PBEsol on HSE06 geometries gives a Ti–P defect pair (Ti_Si–P_Si) in β-Si3N4 [P6_3/m, hexagonal] (q = -2, S = 1/2, approximately C1 symmetry) a net spin on all the N atoms of 0.14 electrons, a net spin on all the P atoms of 0.02 electrons, a net spin on all the Si atoms of 0.11 electrons and a net spin on all the Ti atoms of 0.73 electrons.